Computed values

* ordered MoSe₀.₅Te₁.₅ (Imm2, #44): rev-vdW-DF2 E_f -0.3 eV atom⁻¹
* Al₃As₂Sb (Imm2, #44), -1% biaxial strain parallel to (001): r2SCAN+D3(BJ) computed VBM–CBM gap 1.3 eV
* NbTaSe₅ (Pm, #6): DFT-r2SCAN atomic volume 28 A^3/atom
* Zr3W3Sb2 (R32): DFT-PBEsol mass per unit volume 11.97 g cm⁻³, average nearest-neighbour interatomic distance 2.720 angstrom, lattice parameter a 7.463 angstrom, c-axis lattice parameter 9.218 angstrom, average Zr-site bond length (14 nearest neighbors) 3.081 angstrom
* TiSi (Cmmm), +1.5% biaxial strain in the (001) plane: LAK density of states within about 0.2 eV of the Fermi energy 0.546 states/eV per atom, strain energy Es 4.021 meV atom⁻¹, direction-averaged in-plane stress σip (positive for tension) 3.080 GPa
* ordered SrZr₀.₅Ti₀.₅O₃ (I4/m, #87): r2SCAN+rVV10 atomic volume 13 A^3/atom
* FeTaGe (P-62m, #189), cell parameters taken from CrFeGe: DFT-PBEsol net magnetic moment μ 0.4 μ_B/atom
* ordered VGe₀.₅Si₁.₅ (C2, #5): PET-OMat-S (machine-learned potential) Hill-averaged shear modulus GH 122.2 GPa, Hill-averaged Young's modulus 293.3 GPa, VRH Poisson's ratio 0.200, longitudinal wave speed cL in a polycrystal 7.780 km/s, transverse elastic wave velocity in the polycrystal 4.766 km/s, Debye temperature derived from elastic moduli 661.0 K
* ZrCs₂PCl (P-6m2, #187): PET-OMat-S (machine-learned potential) E_f -0.9 eV atom⁻¹
* VTaCdO₆ (Cm, #8): DFT-PBEsol atomic volume 13 A^3/atom
* CSi₃ (R3m, #160): PET-MAD-S 1.6 (machine-learned potential) E_f 0.2 eV atom⁻¹
* InCdScO₄ (R3m, #160), -2% biaxial strain parallel to (11-20): DFT-PBEsol CBM effective mass 0.28 mₑ
* ordered Sc₀.₅In₀.₅N (P3m1, #156), (0001) in-plane biaxial strain of -3%, no out-of-plane cell relaxation: DFT-r2SCAN strain energy Es 31.89 meV atom⁻¹, direction-averaged in-plane stress σip (positive for tension) -12.13 GPa
* Al₃Cu₃Ru₄ (C2/m, #12), +1.5% biaxial strain parallel to (001): DFT-r2SCAN lattice parameter a 15.13 angstrom, b-axis lattice constant 3.018 angstrom, c-axis lattice parameter 5.851 angstrom, mass per unit volume 8.585 g cm⁻³, average nearest-neighbour interatomic distance 2.520 angstrom, shortest bond length from Al to its first coordination sphere 2.528 angstrom
* NbWCN (Pmm2): DFT (LDA) (remark: doubtful: it includes the strain energy of another functional's geometry) E_f -0.9 eV atom⁻¹
* ordered Sn₀.₈Ge₀.₂S₀.₂Te₀.₈ (R3m, #160), +1% biaxial strain parallel to (11-20): DFT-PBE atomic volume 31 A^3/atom
* MgSrS₂ (R-3m, #166): DFT-PBE atomic volume 23 A^3/atom
* GaInNAs (R3m, #160), uniaxially strained by -1% along [0001]: DFT-PBE computed VBM–CBM gap 0.0 eV
* titanium orthosilicate (TiSiO₄) (P2, #3), uniaxially strained by +3% along [001]: r2SCAN+D3(BJ) computed min. direct gap 4.528 eV
* hexagonal LiO (P63/mmc), +1.5% biaxial strain in the (0001) plane, other dimensions held: DFT-PBEsol strain energy Es 1.933 meV atom⁻¹, direction-averaged in-plane stress σip (positive for tension) 3.287 GPa
* TiNiSi4 (Amm2), at 7.5 GPa: DFT-PBEsol atomic volume 12 A^3/atom
* lanthanum copper oxytelluride (LaCuOTe) (P4/nmm, #129): DFT-PBEsol E_f -1.9 eV atom⁻¹
* Si₂CGe (Cm, #8), uniaxially strained by +2.4% along [100]: PET-OMAD-S (machine-learned potential) atomic volume 15 A^3/atom
* InAuS3 (Cc): DFT-PBEsol CBM effective mass 0.71 mₑ